First-principles data

Q: What does PBEsol+D3(BJ) give for 2H-SiC (initial structure: wurtzite)?
A: The energy relative to the zinc blende structure is 2.22 meV/atom.

Task: estimate the r2SCAN+D3(BJ) result for AlSb in Cmcm (remark: doubtful: it includes the strain energy of another functional's geometry).
Answer: energy relative to the zinc blende structure 251.8 meV/atom

Task: estimate the DFT-PBEsol result for rock-salt GaAs in Fm-3m (remark: doubtful).
Answer: energy relative to the zinc blende structure 248.4 meV/atom

Task: estimate the WC result for wurtzite MgSe in P63mc.
Answer: energy relative to the zinc blende structure -5.84 meV/atom

Task: estimate the DFT-r2SCAN result for InP in P63/mmc (remark: doubtful: it includes the strain energy of another functional's geometry).
Answer: energy relative to the zinc blende structure 342.6 meV/atom

Q: What does PET-OMat-S+D3(BJ) (machine-learned potential) give for ZnSe in P63/mmc?
A: The energy relative to the zinc blende structure is 255.1 meV/atom.

Task: estimate the DFT (LDA) result for wurtzite BeTe (remark: doubtful: it includes the strain energy of another functional's geometry).
Answer: energy relative to the zinc blende structure 4.48 meV/atom

Task: estimate the MACE-MPA-0 (machine-learned potential) result for hexagonal GaP.
Answer: energy relative to the zinc blende structure 8.04 meV/atom